First-principles data

- intermetallic SrPdAl (Cmcm, no. 63): r2SCAN meta-GGA density 5.39 g/cm³, energy above competing phases 50 meV/atom, cohesive energy 3.79 eV/atom, states at Fermi level 0.48 per eV per atom
- GaAlO3 (R3m): r2SCAN meta-GGA density 5.06 g/cm³, energy above competing phases 50 meV/atom, cohesive energy 5.64 eV/atom
- AuSbI2Br2 (C2): r2SCAN meta-GGA density 5.06 g/cm³, energy above competing phases 44 meV/atom, cohesive energy 2.23 eV/atom
- RbGeCl2F (Cm): r2SCAN+rVV10 density 2.99 g/cm³, energy above competing phases 77 meV/atom, cohesive energy 3.56 eV/atom
- Cs2SnH2Cl4 (C2/m, no. 12): r2SCAN+rVV10 density 3.41 g/cm³, energy above competing phases 84 meV/atom, cohesive energy 3.06 eV/atom
- K4HfTe3Cl2 (Cmcm, no. 63): r2SCAN+rVV10 density 3.94 g/cm³, energy above competing phases 34 meV/atom, cohesive energy 3.64 eV/atom
- half-Heusler LiCdSb: r2SCAN meta-GGA density 5.36 g/cm³, energy above competing phases -52 meV/atom, cohesive energy 2.21 eV/atom
- thallium lead trichloride (R3c, no. 161): r2SCAN+rVV10 density 5.54 g/cm³, energy above competing phases 59 meV/atom, cohesive energy 3.20 eV/atom
- TlIn5S8 (Cm): r2SCAN meta-GGA density 5.10 g/cm³, energy above competing phases 6 meV/atom, cohesive energy 3.44 eV/atom
- NaHgP (P63mc): r2SCAN meta-GGA density 6.10 g/cm³, states at Fermi level 0.017 per eV per atom
- intermetallic Y2Ag (I4/mcm, no. 140): r2SCAN+rVV10 density 5.78 g/cm³, cohesive energy 4.11 eV/atom, states at Fermi level 0.84 per eV per atom
- Li2Ti2CO2 (R-3m, no. 166): r2SCAN+rVV10 density 4.07 g/cm³, energy above competing phases 25 meV/atom, cohesive energy 5.78 eV/atom, states at Fermi level 0.28 per eV per atom
- YAgO2 (R-3m): r2SCAN meta-GGA density 5.76 g/cm³, energy above competing phases -6 meV/atom, cohesive energy 5.65 eV/atom
- Hf3Mo3SiAs2 (P-62m): r2SCAN meta-GGA density 11.12 g/cm³, energy above competing phases -17 meV/atom, cohesive energy 5.93 eV/atom, states at Fermi level 0.51 per eV per atom
- Ta2ReSe6 (Cm): optB88-vdW density 8.65 g/cm³, states at Fermi level 0.51 per eV per atom
- strontium bismuth vanadium oxide Sr2BiVO6 (Cmc21, no. 36): r2SCAN meta-GGA density 5.33 g/cm³, energy above competing phases -1 meV/atom, cohesive energy 5.44 eV/atom
- diiodine hexaoxide (R-3, no. 148): r2SCAN meta-GGA density 5.71 g/cm³, cohesive energy 2.43 eV/atom
- Zr3Cu3Sb4 (I-43d): r2SCAN meta-GGA density 7.97 g/cm³, energy above competing phases 209 meV/atom, cohesive energy 4.20 eV/atom, states at Fermi level 0.82 per eV per atom
- Cs2NbO3Cl (P4mm, no. 99): r2SCAN+rVV10 density 4.78 g/cm³, cohesive energy 5.19 eV/atom
- lithium zinc silicide Li5Zn2Si2 (P-3m1, no. 164): r2SCAN+rVV10 density 3.00 g/cm³, energy above competing phases 2 meV/atom, cohesive energy 2.64 eV/atom, states at Fermi level 0.13 per eV per atom
- cesium strontium tantalum oxide Cs2SrTa2O7 (P-1, no. 2): r2SCAN meta-GGA density 5.22 g/cm³, cohesive energy 6.08 eV/atom
- PbFCl-type barium fluoride bromide: r2SCAN meta-GGA density 5.13 g/cm³, energy above competing phases -66 meV/atom, cohesive energy 4.86 eV/atom; vs measured: density = 4.96 g/cm³ (tetragonal)
- intermetallic MoMnRh2 (I4/mmm, no. 139): r2SCAN meta-GGA density 10.48 g/cm³, energy above competing phases 62 meV/atom, cohesive energy 5.18 eV/atom, states at Fermi level 0.81 per eV per atom
- Tl3SrCl5 (Cm): r2SCAN+rVV10 density 5.61 g/cm³, cohesive energy 3.47 eV/atom
- lanthanum vanadium iron boride LaVFeB6 (Imm2, no. 44): r2SCAN meta-GGA density 5.90 g/cm³, cohesive energy 6.15 eV/atom, states at Fermi level 0.29 per eV per atom
- sodium bismuth hydride Na5Bi2H (C2/m, no. 12): r2SCAN meta-GGA density 4.19 g/cm³, energy above competing phases 107 meV/atom, states at Fermi level 0.00 per eV per atom
- MnIr4 (I4/m): r2SCAN meta-GGA density 19.52 g/cm³, energy above competing phases 17 meV/atom, cohesive energy 6.54 eV/atom, states at Fermi level 0.77 per eV per atom
- intermetallic Mg3NiPd2Sn3 (I-4m2, no. 119): r2SCAN meta-GGA density 6.43 g/cm³, energy above competing phases 7 meV/atom, cohesive energy 3.54 eV/atom, states at Fermi level 0.45 per eV per atom
- K3AlF6 (Fm-3m): r2SCAN+rVV10 density 2.80 g/cm³, energy above competing phases 21 meV/atom, cohesive energy 4.64 eV/atom
- Cr2AlB2 (Cmmm): r2SCAN meta-GGA density 5.40 g/cm³, energy above competing phases -12 meV/atom, cohesive energy 4.98 eV/atom, states at Fermi level 0.56 per eV per atom
- KH2SI (Pmma, no. 51): rev-vdW-DF2 density 2.25 g/cm³, energy above competing phases 33 meV/atom
- La4AuSbO4 (P4/mmm, no. 123): r2SCAN meta-GGA density 7.05 g/cm³, cohesive energy 6.18 eV/atom, states at Fermi level 0.31 per eV per atom